DFT results

zinc-blende CuCl [F-43m], (110) surface, 9.4 Å film by GGA-PBEsol → electron affinity 4.19 eV